Crystal	Method	Remark	Log10 of the forward rate constant in s⁻¹ (200 °C)	Log10 of the forward rate constant in s⁻¹ (300 °C)	Log10 of the forward rate constant in s⁻¹ (400 °C)
the reaction MoO(CH3)Cl2* → MoO(CH3)Cl* + Cl* on Mo(110)	harmonic transition-state theory on r²SCAN+rVV10//rev-vdW-DF2	the same calculation in rev-vdW-DF2 missed its lab check on barriers; a bond is so stretched that an adsorbate may be little more than its pieces	10.4	10.8	11.0